Relaxed structures from a DFT study of an As vacancy near the interface of Al2O3 on As-terminated GaAs(001)

They can include metastable forms and reference structures, such as a clean host or a free molecule. Learned potentials proposed many of the starting structures, and made any amorphous part.

A periodic cell (Al56As55Ga48H4O78, charge -2, net moment 1 μB), relaxed in r2SCAN:
241
Lattice="11.3358 0 0 0 11.3358 0 -0.0883 -0.3394 31.3893" pbc="T T T"
As 9.666 3.439 0.06
As 3.673 3.533 0.273
As 1.123 6.528 0.264
As 7.527 7.226 0.314
As 1.11 0.504 0.414
H 0.067 5.468 0.524
As 10.285 10.048 0.499
As 4.922 10.141 0.727
As 6.61 0.592 0.911
Ga 8.594 5.24 1.416
Ga 11.262 2.476 1.587
Ga 2.731 5.283 1.693
Ga -0.005 8.129 1.744
Ga 5.426 2.671 1.759
Ga 5.932 8.165 1.882
Ga 2.871 11.062 1.89
Ga 8.609 10.909 2.048
As 7.113 3.95 3.034
As 4.263 6.742 3.065
As 9.886 6.676 3.116
As 1.357 3.848 3.158
As 1.485 9.495 3.2
As 9.979 1.145 3.271
As 4.213 1.171 3.329
As 7.178 9.532 3.457
Ga 5.688 5.33 4.512
Ga 8.475 2.547 4.59
Ga 11.32 5.299 4.569
Ga 2.881 8.09 4.614
Ga 0.051 10.963 4.61
Ga 2.759 2.547 4.695
Ga 8.595 8.04 4.715
Ga 5.669 11.031 4.703
As 9.898 3.927 6.043
As 4.272 3.953 6.022
As 1.448 6.683 6.027
As 1.408 1.052 6.08
As 7.115 1.112 6.067
As 7.072 6.688 6.057
As 9.992 9.539 6.061
As 4.247 9.557 6.055
Ga 5.67 2.528 7.46
Ga 11.308 2.476 7.464
Ga 2.881 5.333 7.5
Ga 8.499 5.312 7.496
Ga 0.053 8.111 7.468
Ga 5.687 8.158 7.468
Ga 2.838 10.977 7.492
Ga 8.54 10.975 7.458
As 4.273 1.084 8.874
As 9.917 1.057 8.908
As 1.418 3.896 8.864
As 7.081 3.915 8.913
As 9.929 6.735 8.894
As 4.311 6.757 8.935
As 1.433 9.533 8.898
As 7.115 9.563 8.889
Ga 2.845 2.502 10.29
Ga 8.482 2.484 10.317
Ga -0.009 5.284 10.311
Ga 8.518 8.143 10.349
Ga 2.858 8.161 10.342
Ga -0.013 10.922 10.312
Ga 5.707 11.015 10.297
Ga 5.769 5.379 10.393
As 1.439 1.013 11.649
As 9.869 3.899 11.735
As 4.268 3.962 11.692
As 1.404 6.719 11.704
As 4.307 9.597 11.715
As 7.093 1.085 11.767
As 9.898 9.539 11.79
As 7.263 6.707 11.909
Ga 11.284 2.378 13.002
Ga 5.698 2.604 13.122
Ga 2.812 5.32 13.132
Ga 5.737 8.19 13.134
Ga 2.885 11.033 13.125
Ga 11.238 7.982 13.212
Ga 8.49 10.983 13.219
Ga 8.773 5.323 13.531
As 1.278 3.836 14.371
As 1.375 9.571 14.376
As 4.165 1.33 14.496
As 4.25 6.842 14.508
As 9.904 1.091 14.592
As 6.993 3.933 14.728
As 6.978 9.656 14.657
Ga 10.779 5.212 15.343
Ga 5.546 -0.087 15.881
Ga 2.725 8.228 15.876
Ga 0.046 10.95 15.901
Ga 2.635 2.598 16.021
Ga 8.493 2.496 16.1
Ga 5.351 5.31 16.069
As 1.581 6.211 16.799
Ga 7.911 8.94 16.849
As 10.335 9.112 17.076
As 3.65 10.232 17.142
As 10.137 3.808 17.297
As 1.786 0.622 17.404
As 3.403 4.532 17.424
As 7.045 1.013 17.548
As 6.948 6.659 17.528
H 6.091 2.174 17.85
H 1.095 6.514 18.206
Al 8.676 5.254 18.549
Al 10.106 9.779 19.342
Al 4.245 10.254 19.475
O 9.683 6.134 19.701
Al 6.367 7.382 19.726
O 5.046 8.723 20.026
O 8.514 10.171 20.03
O 5.311 0.283 20.071
O 8.199 4.301 20.104
O 10.923 8.291 20.088
Al 7.312 0.106 20.193
O 2.229 7.476 20.221
O 2.593 10.304 20.187
O 2.72 1.994 20.252
Al 1.473 0.567 20.354
O 5.456 3.246 20.403
Al 1.21 9.068 20.408
O 0.082 10.635 20.373
O 8.253 1.596 20.547
O 5.112 6.251 20.5
Al 4.434 1.777 20.559
O 0.24 1.96 20.57
O 0.327 4.633 20.601
Al 3.925 7.546 20.715
Al 7.231 3.056 20.778
O 2.812 4.681 20.829
Al 1.517 5.915 20.775
O 7.72 7.78 20.795
Al 1.512 3.265 20.922
Al 9.858 4.759 20.903
Al 9.573 7.423 20.946
Al 4.564 4.686 21.133
Al 9.975 1.651 21.268
Al 7.854 9.219 21.894
O 9.688 3.262 22.055
O 7.219 10.899 22.061
O 9.704 6.039 22.179
O 9.577 8.898 22.191
O 1.081 9.075 22.189
O 1.752 0.628 22.259
O 4.385 1.691 22.331
Al 10.923 10.11 22.375
O 10.149 0.395 22.48
O 1.295 6.367 22.505
O 3.74 7.715 22.452
O 6.995 2.907 22.564
O 4.829 4.508 22.849
O 1.446 3.436 22.882
Al 3.377 0.387 23.001
Al 2.05 7.901 23.034
O 4.134 10.246 22.97
O 6.658 8.525 23.184
Al 4.913 8.803 23.278
Al 5.433 2.608 23.424
Al 8.554 3.056 23.396
Al 1.316 1.787 23.562
Al 7.5 0.214 23.705
Al 1.289 5.052 23.697
Al 9.522 5.924 23.906
O 8.622 1.536 24.2
O 11.181 10.315 24.192
O 6.005 0.927 24.333
O 8.477 4.495 24.362
Al 10.027 0.396 24.532
O 2.72 1.122 24.485
O 8.737 7.382 24.462
O 8.629 10.406 24.544
O -0.058 1.782 24.613
Al 4.586 5.047 24.583
O 2.744 5.598 24.58
O 11.086 5.366 24.652
O 2.031 8.46 24.692
Al 6.715 7.66 24.829
O 4.95 3.311 24.94
O 4.9 8.227 24.947
O 6.274 5.924 25.012
Al 9.1 8.885 25.339
Al 0.755 9.511 25.41
Al 7.492 4.885 25.831
Al 3.46 9.005 25.819
O 4.241 10.593 25.947
Al 5.604 0.364 25.973
Al 2.844 0.55 26.183
O 7.548 8.515 26.258
O 10.706 8.748 26.306
Al -0.046 1.968 26.401
Al 2.724 6.029 26.381
O 1.904 10.343 26.384
O 10.282 0.489 26.508
O 4.145 5.036 26.469
Al 10.815 5.115 26.496
O 8.977 5.617 26.604
Al 4.727 3.382 26.719
O 4.457 1.518 26.813
O 1.69 1.881 26.794
O 6.981 0.062 26.907
O 10.591 3.458 26.947
O 6.556 3.82 26.945
O 1.131 5.605 26.962
O 3.159 7.678 26.974
Al 7.686 8.378 27.983
Al 11.093 8.682 28.142
Al 10.31 0.282 28.293
O 3.755 3.151 28.406
Al 8.825 5.651 28.389
Al 1.715 2.35 28.547
O 7.4 6.713 28.482
Al 6.932 0.131 28.626
O 10.544 5.509 28.649
O 9.37 8.591 28.616
Al 4.441 1.394 28.727
O 11.185 1.756 28.7
Al 6.815 3.561 28.721
O 1.033 7.616 28.688
O 0.203 10.335 28.685
Al 2.962 7.703 28.773
O 8.484 4.01 28.872
Al 1.041 5.732 28.92
O 5.136 -0.236 28.982
O 2.669 0.876 28.984
O 6.236 1.924 28.966
O 8.766 -0.033 29.102
Al 10.528 3.52 29.085
O 1.053 3.88 29.132
O 2.907 5.884 29.058
O 7.033 9.5 29.196
O 4.836 7.76 29.293
O 5.659 4.837 29.358
O 2.966 9.425 29.376
Al 3.906 4.48 29.629
Al 1.779 10.752 29.58
Al 4.809 9.53 29.722
Al 6.093 6.537 29.753
Al 8.716 9.677 30.005
H 6.901 0.431 30.844

A periodic cell (Al56As55Ga48H4O78, charge -1), relaxed in r2SCAN:
241
Lattice="11.3358 0 0 0 11.3358 0 -0.0883 -0.3394 31.3893" pbc="T T T"
As 9.629 3.439 0.049
As 3.65 3.511 0.257
As 1.134 6.509 0.276
As 7.541 7.274 0.314
As 0.877 0.374 0.387
H 0.065 5.449 0.492
As 10.326 9.99 0.547
As 4.859 10.121 0.734
As 6.568 0.558 0.926
Ga 8.576 5.241 1.413
Ga 11.16 2.483 1.636
Ga 2.706 5.235 1.706
Ga 5.38 2.645 1.767
Ga 0.039 8.026 1.83
Ga 5.895 8.139 1.882
Ga 2.76 10.979 1.896
Ga 8.579 10.899 2.09
As 7.079 3.925 3.021
As 9.846 6.623 3.133
As 4.241 6.696 3.063
As 1.32 3.805 3.163
As 4.129 1.123 3.295
As 9.941 1.117 3.307
As 1.448 9.44 3.262
As 7.146 9.491 3.458
Ga 5.654 5.28 4.52
Ga 8.414 2.518 4.608
Ga 11.277 5.236 4.592
Ga 2.871 8.02 4.645
Ga 2.71 2.493 4.702
Ga 8.547 7.985 4.727
Ga 0.004 10.919 4.654
Ga 5.608 10.986 4.688
As 4.23 3.895 6.01
As 1.404 6.624 6.029
As 1.378 0.997 6.097
As 7.061 1.054 6.054
As 9.863 3.858 6.063
As 7.035 6.626 6.065
As 4.223 9.502 6.066
As 9.946 9.473 6.06
Ga 11.266 2.391 7.499
Ga 5.622 2.466 7.453
Ga 2.825 5.255 7.494
Ga 8.464 5.251 7.509
Ga 0.016 8.059 7.478
Ga 5.654 8.089 7.489
Ga 2.802 10.911 7.51
Ga 8.488 10.898 7.451
As 9.891 0.921 8.913
As 4.246 1.014 8.873
As 1.38 3.819 8.874
As 7.043 3.832 8.895
As 4.237 6.686 8.913
As 9.897 6.682 8.891
As 1.393 9.475 8.911
As 7.092 9.488 8.903
Ga 2.801 2.403 10.298
Ga 8.456 2.368 10.265
Ga 11.297 5.236 10.306
Ga 5.688 5.292 10.338
Ga 2.796 8.077 10.35
Ga 5.674 10.936 10.299
Ga 8.512 8.082 10.382
Ga 11.281 10.799 10.399
As 9.817 3.811 11.637
As 1.404 0.94 11.695
As 7.089 0.985 11.75
As 4.229 3.87 11.668
As 1.353 6.664 11.733
As 4.248 9.529 11.702
As 7.153 6.626 11.822
As 9.935 9.345 11.923
Ga -0.034 2.432 12.986
Ga 5.644 2.48 13.073
Ga 2.79 5.246 13.101
Ga 5.671 8.107 13.094
Ga 2.831 10.908 13.175
Ga 8.553 10.933 13.206
Ga 8.563 5.168 13.34
Ga 11.244 7.707 13.516
As 1.197 3.952 14.419
As 9.955 1.108 14.538
As 4.144 1.217 14.473
As 4.22 6.773 14.502
As 1.415 9.385 14.497
As 6.952 3.791 14.642
As 6.945 9.61 14.578
Ga 10.483 5.559 14.887
Ga 0.167 10.991 15.8
Ga 5.594 -0.099 15.924
Ga 5.405 5.222 15.941
Ga 2.661 2.599 15.971
Ga 8.564 2.539 16.072
Ga 2.79 8.078 16.075
Ga 8.123 8.551 16.413
As 10.159 4.136 17.02
As 1.837 5.928 17.052
As 9.725 10.07 17.152
As 3.683 10.227 17.175
As 1.812 0.627 17.395
As 3.709 4.319 17.462
As 6.908 6.723 17.518
As 7.099 1.055 17.553
H 6.04 2.155 17.779
Al 8.715 5.329 18.509
H 1.52 6.178 18.556
Al 10.057 9.866 19.438
Al 4.247 10.32 19.503
O 9.71 6.189 19.686
Al 6.387 7.453 19.743
O 8.248 4.325 20.04
O 10.924 8.365 20.002
O 5.316 0.349 20.088
O 5.082 8.801 20.058
O 8.425 10.171 20.116
Al 7.279 0.172 20.238
O 2.723 2.045 20.25
O 2.26 7.589 20.243
O 2.584 10.382 20.196
Al 1.478 0.626 20.371
O 5.487 3.305 20.408
Al 1.215 9.134 20.407
O 0.064 10.7 20.42
Al 4.443 1.853 20.548
O 5.129 6.312 20.472
O 8.269 1.638 20.558
O 0.245 2.014 20.567
O 0.337 4.672 20.584
Al 1.534 5.974 20.658
Al 3.952 7.614 20.723
Al 7.262 3.116 20.768
O 2.831 4.736 20.779
O 7.742 7.796 20.808
Al 1.526 3.323 20.908
Al 9.879 4.809 20.883
Al 9.594 7.471 20.93
Al 4.578 4.745 21.112
Al 9.986 1.709 21.278
Al 7.873 9.293 21.86
O 9.691 3.323 22.052
O 7.207 10.97 22.099
O 9.718 6.089 22.158
O 9.607 8.955 22.163
O 1.078 9.116 22.184
O 1.762 0.675 22.262
O 4.395 1.75 22.325
O 1.319 6.408 22.433
Al 10.945 10.176 22.382
O 10.153 0.458 22.497
O 3.773 7.757 22.459
O 7.012 2.972 22.559
O 4.833 4.569 22.835
O 1.471 3.484 22.854
Al 3.395 0.44 22.991
Al 2.066 7.934 22.999
O 4.143 10.295 22.965
O 6.682 8.58 23.178
Al 4.938 8.859 23.274
Al 5.447 2.665 23.414
Al 8.564 3.112 23.398
Al 1.34 1.846 23.551
Al 1.304 5.108 23.633
Al 7.511 0.271 23.729
Al 9.529 5.975 23.879
O 8.633 1.598 24.215
O 11.204 10.38 24.189
O 6.016 0.986 24.35
O 8.491 4.552 24.366
Al 10.045 0.458 24.521
O 2.739 1.175 24.479
O 8.752 7.428 24.454
O -0.033 1.848 24.602
Al 4.591 5.097 24.569
O 11.102 5.409 24.609
O 2.741 5.648 24.553
O 8.652 10.462 24.553
O 2.049 8.495 24.666
Al 6.732 7.707 24.819
O 4.959 3.363 24.931
O 4.923 8.277 24.943
O 6.283 5.972 25.018
Al 9.114 8.932 25.327
Al 0.778 9.547 25.384
Al 7.502 4.934 25.836
Al 3.475 9.041 25.802
O 4.256 10.632 25.942
Al 5.618 0.405 25.981
Al 2.862 0.58 26.163
Al 2.708 6.07 26.345
O 7.572 8.556 26.26
O 10.727 8.783 26.28
Al -0.014 2.02 26.382
Al 10.826 5.141 26.43
O 1.922 10.371 26.374
O 10.303 0.552 26.493
O 4.123 5.07 26.459
O 9.009 5.653 26.611
Al 4.725 3.423 26.709
O 4.464 1.553 26.823
O 1.712 1.897 26.808
O 6.989 0.094 26.923
O 10.623 3.503 26.943
O 6.552 3.871 26.953
O 1.116 5.654 26.952
O 3.157 7.709 26.956
Al 7.714 8.418 27.985
Al 11.118 8.708 28.099
Al 10.334 0.345 28.263
O 3.755 3.179 28.41
Al 8.847 5.675 28.395
O 7.425 6.751 28.482
Al 6.944 0.16 28.641
Al 1.733 2.384 28.555
O 9.409 8.622 28.609
O 0.2 10.368 28.647
Al 4.446 1.421 28.738
O 11.208 1.802 28.714
Al 6.813 3.594 28.725
O 10.549 5.527 28.729
O 1.04 7.645 28.682
Al 2.966 7.726 28.751
O 8.484 4.038 28.871
Al 1.043 5.763 28.907
O 5.143 -0.217 28.991
O 6.239 1.953 28.982
O 8.809 0.033 29.103
O 2.663 0.908 29.054
Al 10.55 3.565 29.095
O 1.076 3.918 29.138
O 2.91 5.919 29.071
O 7.112 9.553 29.218
O 4.851 7.806 29.273
O 5.657 4.877 29.381
O 2.95 9.449 29.359
Al 3.901 4.506 29.631
Al 1.755 10.762 29.551
Al 6.109 6.582 29.735
Al 4.765 9.563 29.73
Al 8.806 9.75 29.951
H 6.862 0.387 30.857

A periodic cell (Al56As55Ga48H4O78, charge -1), relaxed in r2SCAN:
241
Lattice="11.3358 0 0 0 11.3358 0 -0.0883 -0.3394 31.3893" pbc="T T T"
As 9.627 3.441 0.046
As 3.648 3.513 0.256
As 1.13 6.51 0.273
As 7.539 7.276 0.312
As 0.878 0.379 0.384
H 0.063 5.45 0.493
As 10.326 9.996 0.545
As 4.86 10.126 0.733
As 6.569 0.562 0.923
Ga 8.578 5.244 1.412
Ga 11.161 2.49 1.635
Ga 2.707 5.24 1.704
Ga 5.381 2.65 1.765
Ga 0.041 8.031 1.827
Ga 5.897 8.144 1.883
Ga 2.762 10.984 1.895
Ga 8.58 10.905 2.089
As 7.081 3.929 3.021
As 9.85 6.629 3.133
As 4.243 6.701 3.063
As 1.323 3.811 3.163
As 4.131 1.128 3.295
As 9.944 1.122 3.308
As 1.451 9.445 3.26
As 7.15 9.497 3.459
Ga 5.658 5.285 4.521
Ga 8.418 2.524 4.609
Ga 11.281 5.243 4.594
Ga 2.874 8.026 4.645
Ga 2.715 2.5 4.703
Ga 8.554 7.991 4.728
Ga 0.009 10.923 4.655
Ga 5.611 10.993 4.689
As 4.236 3.9 6.013
As 1.408 6.631 6.031
As 1.383 1.003 6.098
As 7.065 1.06 6.057
As 9.867 3.865 6.065
As 7.042 6.631 6.065
As 4.228 9.508 6.066
As 9.954 9.476 6.065
Ga 11.27 2.397 7.5
Ga 5.628 2.473 7.459
Ga 2.831 5.262 7.496
Ga 8.47 5.258 7.513
Ga 0.023 8.06 7.489
Ga 5.662 8.096 7.487
Ga 2.807 10.918 7.512
Ga 8.497 10.906 7.45
As 9.895 0.93 8.917
As 4.249 1.021 8.877
As 1.383 3.827 8.875
As 7.051 3.841 8.903
As 4.247 6.694 8.911
As 9.904 6.68 8.904
As 1.401 9.481 8.919
As 7.103 9.495 8.9
Ga 2.802 2.414 10.299
Ga 8.464 2.377 10.275
Ga 11.301 5.229 10.325
Ga 5.696 5.304 10.343
Ga 5.688 10.944 10.295
Ga 2.814 8.085 10.352
Ga 8.52 8.093 10.386
Ga 11.283 10.807 10.403
As 1.406 0.949 11.696
As 9.825 3.799 11.671
As 4.236 3.877 11.667
As 1.367 6.67 11.727
As 4.276 9.536 11.703
As 7.093 0.994 11.757
As 7.164 6.637 11.83
As 9.939 9.355 11.931
Ga -0.034 2.402 13.031
Ga 5.65 2.494 13.08
Ga 2.793 5.247 13.098
Ga 5.684 8.11 13.114
Ga 2.856 10.928 13.153
Ga 8.546 10.935 13.214
Ga 8.572 5.187 13.355
Ga 11.284 7.724 13.515
As 1.198 3.955 14.422
As 4.133 1.246 14.473
As 4.212 6.784 14.499
As 1.431 9.447 14.467
As 9.926 1.082 14.595
As 6.945 3.818 14.65
As 6.942 9.641 14.616
Ga 10.511 5.582 14.885
Ga 5.559 -0.073 15.925
Ga 0.105 10.952 15.857
Ga 2.646 2.613 15.99
Ga 5.389 5.245 15.953
Ga 2.767 8.107 16.045
Ga 8.56 2.575 16.073
Ga 8.143 8.613 16.451
As 10.159 4.159 17.023
As 1.818 5.97 17.041
As 10.335 9.173 17.097
As 3.674 10.232 17.179
As 1.799 0.625 17.403
As 7.116 1.048 17.53
As 3.686 4.351 17.472
As 6.903 6.755 17.509
H 6.11 2.156 17.843
Al 8.705 5.356 18.501
H 1.501 6.241 18.538
Al 10.09 9.826 19.363
Al 4.258 10.327 19.502
O 9.684 6.211 19.69
Al 6.382 7.463 19.739
O 8.237 4.334 20.027
O 8.483 10.204 20.005
O 5.334 0.357 20.07
O 10.94 8.353 20.092
O 5.083 8.806 20.061
Al 7.312 0.163 20.203
O 2.726 2.065 20.236
O 2.264 7.604 20.249
O 2.606 10.396 20.204
Al 1.48 0.64 20.327
O 0.079 10.7 20.348
O 5.48 3.311 20.395
Al 1.227 9.153 20.413
O 8.266 1.646 20.537
Al 4.444 1.854 20.536
O 0.243 2.027 20.541
O 5.131 6.32 20.476
O 0.325 4.691 20.575
Al 1.517 5.998 20.66
Al 3.953 7.621 20.729
Al 7.255 3.12 20.753
O 2.817 4.759 20.776
O 7.731 7.827 20.81
Al 1.519 3.339 20.892
Al 9.866 4.82 20.873
Al 9.587 7.482 20.949
Al 4.567 4.75 21.1
Al 9.986 1.714 21.253
Al 7.854 9.268 21.907
O 9.685 3.326 22.034
O 7.233 10.953 22.061
O 1.752 0.689 22.236
O 9.698 6.089 22.162
O 9.585 8.963 22.187
O 1.09 9.153 22.192
O 4.393 1.744 22.311
O 1.301 6.425 22.435
Al 10.933 10.174 22.372
O 10.159 0.459 22.469
O 7.005 2.969 22.544
O 3.766 7.759 22.466
O 1.459 3.494 22.842
O 4.824 4.562 22.825
Al 3.379 0.44 22.969
Al 2.057 7.946 22.998
O 4.142 10.3 22.965
O 6.667 8.582 23.198
Al 4.921 8.861 23.289
Al 5.439 2.667 23.398
Al 8.559 3.112 23.38
Al 1.329 1.851 23.53
Al 1.292 5.116 23.627
Al 7.509 0.271 23.702
Al 9.517 5.973 23.884
O 8.631 1.594 24.189
O 11.191 10.383 24.184
O 6.016 0.979 24.331
O 8.48 4.545 24.358
Al 10.039 0.459 24.511
O 2.726 1.174 24.461
O 2.734 5.649 24.545
O 8.738 7.427 24.457
O 8.64 10.462 24.54
O -0.041 1.85 24.588
Al 4.58 5.092 24.56
O 11.092 5.411 24.61
O 2.037 8.495 24.668
Al 6.716 7.705 24.836
O 4.959 3.359 24.922
O 6.273 5.969 25.015
O 4.909 8.275 24.955
Al 9.103 8.935 25.323
Al 0.767 9.552 25.379
Al 7.492 4.926 25.829
Al 3.459 9.046 25.808
O 4.249 10.635 25.932
Al 5.615 0.405 25.966
Al 2.856 0.583 26.147
Al 2.703 6.072 26.338
O 7.564 8.56 26.264
O 10.716 8.787 26.277
Al -0.018 2.023 26.367
O 4.114 5.066 26.45
Al 10.819 5.142 26.435
O 1.917 10.373 26.367
O 10.299 0.556 26.483
O 8.996 5.648 26.604
Al 4.72 3.421 26.7
O 4.459 1.553 26.811
O 1.706 1.898 26.798
O 6.982 0.096 26.915
O 10.617 3.5 26.939
O 6.544 3.868 26.949
O 1.114 5.653 26.948
O 3.149 7.709 26.956
Al 7.711 8.419 27.989
Al 11.113 8.709 28.096
Al 10.331 0.346 28.254
O 3.751 3.177 28.404
Al 8.838 5.672 28.388
Al 1.726 2.383 28.547
O 7.42 6.752 28.481
Al 6.938 0.16 28.633
O 9.405 8.623 28.61
O 0.195 10.369 28.64
Al 4.44 1.419 28.728
O 11.204 1.8 28.712
Al 6.807 3.592 28.722
O 10.544 5.526 28.708
O 1.033 7.644 28.68
Al 2.96 7.724 28.751
O 8.477 4.035 28.867
Al 1.039 5.762 28.9
O 5.137 -0.22 28.983
O 2.657 0.909 29.047
O 6.232 1.95 28.976
O 8.805 0.036 29.093
Al 10.546 3.561 29.088
O 1.071 3.917 29.132
O 2.906 5.918 29.069
O 7.109 9.557 29.218
O 4.846 7.806 29.273
O 5.653 4.877 29.378
O 2.945 9.448 29.358
Al 1.75 10.764 29.547
Al 3.896 4.504 29.627
Al 6.104 6.581 29.736
Al 4.76 9.564 29.729
Al 8.804 9.757 29.949
H 6.862 0.39 30.854

A periodic cell (Al56As55Ga48H4O78, charge -1), relaxed in r2SCAN:
241
Lattice="11.3358 0 0 0 11.3358 0 -0.0883 -0.3394 31.3893" pbc="T T T"
As 9.623 3.51 0.074
As 3.626 3.567 0.28
As 1.126 6.582 0.275
As 7.525 7.343 0.318
As 0.865 0.435 0.378
H 0.059 5.526 0.514
As 10.313 10.06 0.564
As 4.843 10.19 0.742
As 6.555 0.628 0.919
Ga 8.572 5.33 1.429
Ga 11.159 2.57 1.658
Ga 2.702 5.321 1.707
Ga 5.372 2.72 1.77
Ga 0.031 8.115 1.828
Ga 5.888 8.223 1.895
Ga 2.743 11.064 1.903
Ga 8.568 10.99 2.09
As 7.059 4.023 3.027
As 9.83 6.74 3.146
As 4.227 6.791 3.073
As 1.314 3.907 3.177
As 4.114 1.214 3.301
As 9.927 1.208 3.317
As 1.427 9.537 3.274
As 7.136 9.59 3.464
Ga 5.64 5.385 4.535
Ga 8.405 2.631 4.607
Ga 11.267 5.359 4.585
Ga 2.857 8.129 4.649
Ga 2.709 2.6 4.715
Ga -0.008 11.027 4.673
Ga 5.601 11.092 4.688
Ga 8.536 8.11 4.755
As 4.212 4.014 6.038
As 9.841 4.003 6.048
As 1.383 6.744 6.034
As 1.359 1.125 6.113
As 7.04 1.18 6.054
As 7.011 6.75 6.081
As 4.205 9.622 6.06
As 9.923 9.614 6.099
Ga 5.618 2.589 7.474
Ga 11.255 2.575 7.481
Ga 2.796 5.389 7.513
Ga 8.447 5.38 7.517
Ga -0.002 8.178 7.488
Ga 5.617 8.219 7.497
Ga 2.799 11.038 7.507
Ga 8.471 11.077 7.484
As 4.218 1.156 8.887
As 9.854 1.195 8.915
As 1.346 3.978 8.918
As 7.03 3.974 8.92
As 4.191 6.823 8.937
As 9.887 6.792 8.908
As 1.387 9.603 8.896
As 7.054 9.637 8.885
Ga 2.786 2.562 10.32
Ga 5.65 5.42 10.338
Ga 8.463 8.212 10.329
Ga 5.657 11.086 10.302
Ga 11.292 11.054 10.25
Ga 8.465 2.633 10.395
Ga 11.256 5.37 10.396
Ga 2.744 8.207 10.393
As 1.373 1.099 11.682
As 7.061 1.166 11.749
As 4.202 4.016 11.727
As 4.218 9.67 11.692
As 9.876 9.68 11.662
As 1.279 6.817 11.839
As 7.103 6.762 11.785
As 9.775 4.104 11.9
Ga 11.186 2.471 13.027
Ga 5.67 2.637 13.131
Ga 5.679 8.27 13.053
Ga 8.461 11.032 13.147
Ga 2.849 11.086 13.141
Ga 2.797 5.421 13.191
Ga 11.092 8.239 13.254
Ga 8.441 5.609 13.663
As 1.43 3.712 14.393
As 1.404 9.591 14.415
As 4.333 1.172 14.508
As 4.341 6.817 14.546
As 7.187 9.45 14.532
As 9.952 1.051 14.565
As 6.972 3.898 14.766
Ga 9.276 7.798 14.966
Ga 2.828 8.224 15.833
Ga 5.751 11 15.867
Ga 8.483 2.371 16.025
Ga 2.855 2.454 16.029
Ga 0.077 10.895 15.981
Ga 0.136 4.644 16.166
Ga 5.516 5.344 16.193
As 9.658 9.558 16.926
As 1.919 6.093 17.058
As 3.726 10.16 17.145
As 1.873 0.567 17.415
As 7.117 0.868 17.528
As 3.66 4.344 17.492
As 7.082 6.777 17.48
As 9.966 3.531 17.567
H 6.042 1.947 17.762
H 1.363 6.314 18.454
Al 8.592 5.269 18.604
Al 10.09 9.72 19.271
Al 4.278 10.213 19.49
O 9.726 6.088 19.678
Al 6.412 7.317 19.698
O 10.944 8.261 19.985
O 5.091 8.695 20.035
O 5.335 0.254 20.063
O 8.513 10.115 20.053
Al 7.331 0.076 20.193
O 2.741 1.966 20.249
O 8.165 4.328 20.171
O 2.266 7.47 20.235
O 2.617 10.279 20.176
Al 1.494 0.537 20.333
O 0.09 10.604 20.32
O 5.476 3.205 20.403
Al 1.223 9.05 20.374
O 8.265 1.579 20.522
O 5.134 6.216 20.487
Al 4.454 1.744 20.553
O 0.268 1.931 20.56
O 0.355 4.605 20.594
Al 3.967 7.52 20.716
Al 7.24 3.032 20.794
O 2.835 4.656 20.805
Al 1.545 5.893 20.756
O 7.755 7.724 20.786
Al 1.538 3.24 20.907
Al 9.882 4.727 20.889
Al 9.605 7.39 20.911
Al 4.587 4.652 21.116
Al 9.994 1.626 21.237
Al 7.893 9.2 21.837
O 9.708 3.23 22.039
O 7.237 10.879 22.056
O 1.768 0.589 22.244
O 9.747 6.016 22.158
O 9.618 8.863 22.156
O 1.088 9.048 22.155
O 4.404 1.652 22.328
Al 10.941 10.09 22.342
O 10.162 0.372 22.454
O 1.325 6.348 22.486
O 3.777 7.685 22.452
O 7.012 2.867 22.573
O 4.842 4.468 22.839
O 1.475 3.414 22.862
Al 3.39 0.354 22.991
Al 2.077 7.889 22.999
O 4.139 10.211 22.982
O 6.696 8.507 23.167
Al 4.952 8.779 23.262
Al 5.445 2.578 23.421
Al 8.577 3.029 23.384
Al 1.337 1.765 23.528
Al 7.514 0.188 23.697
Al 1.313 5.031 23.668
Al 9.541 5.902 23.876
O 8.642 1.51 24.192
O 11.207 10.303 24.163
O 6.022 0.897 24.34
O 8.502 4.471 24.35
Al 10.048 0.376 24.496
O 2.731 1.103 24.472
O 8.756 7.354 24.45
O 8.657 10.387 24.534
O -0.037 1.771 24.577
Al 4.605 5.02 24.567
O 11.107 5.341 24.628
O 2.762 5.569 24.566
O 2.06 8.445 24.664
Al 6.749 7.637 24.809
O 4.973 3.287 24.941
O 4.939 8.21 24.937
O 6.293 5.901 24.999
Al 9.122 8.863 25.313
Al 0.782 9.494 25.375
Al 7.508 4.86 25.815
Al 3.493 8.978 25.789
O 4.252 10.572 25.947
Al 5.618 0.341 25.977
Al 2.854 0.523 26.162
Al -0.019 1.967 26.349
O 7.583 8.496 26.253
O 10.729 8.731 26.275
Al 2.736 6.013 26.353
O 1.908 10.326 26.375
O 10.306 0.501 26.493
O 4.153 5.016 26.465
Al 10.83 5.094 26.455
O 8.997 5.593 26.594
Al 4.74 3.365 26.715
O 4.459 1.495 26.82
O 1.699 1.844 26.812
O 6.988 0.04 26.922
O 10.627 3.444 26.938
O 1.14 5.596 26.946
O 6.565 3.817 26.954
O 3.174 7.661 26.955
Al 7.721 8.393 27.982
Al 11.121 8.681 28.093
Al 10.328 0.311 28.265
O 3.785 3.144 28.412
Al 8.839 5.639 28.371
O 7.433 6.727 28.491
Al 6.941 0.119 28.638
Al 1.698 2.337 28.56
O 9.414 8.599 28.614
Al 4.444 1.385 28.729
O 11.191 1.767 28.747
Al 6.819 3.558 28.728
O 10.553 5.498 28.665
O 1.043 7.61 28.66
Al 2.963 7.697 28.749
O 0.198 10.337 28.657
O 8.493 4.002 28.868
Al 1.05 5.728 28.881
O 5.137 -0.251 28.987
O 6.241 1.916 28.978
O 8.802 0.007 29.107
O 2.659 0.886 29.067
Al 10.539 3.532 29.09
O 1.067 3.886 29.138
O 2.913 5.886 29.06
O 7.112 9.527 29.214
O 4.841 7.785 29.29
O 5.676 4.855 29.39
O 2.936 9.419 29.372
Al 3.914 4.483 29.622
Al 1.747 10.741 29.564
Al 6.112 6.568 29.742
Al 4.748 9.542 29.743
Al 8.801 9.721 29.958
H 6.843 0.448 30.85
